Calculations on gaseous Si(SiH3)F2 (name: difluoro(silyl)silicon) with CCSD(T)//ωB97X-D3(BJ) yield an adiabatic ionization energy (AIE) of 7.44 eV.
Calculations on gaseous CrO2HEt (name: ethylhydridodioxochromium) with ωB97M-V//ωB97X-D3(BJ) (remark: not checked against measurements; unsure, as CCSD(T) disagrees; the double hybrid and the other functionals disagree) yield an IE_ad (rearranged cation structure) of 6.71 eV, an EA_vert of 0.97 eV, an adiabatic EA (anion rearranges during geometry optimization) of 2.85 eV and a vertical detachment energy of the rearranged anion of 3.39 eV.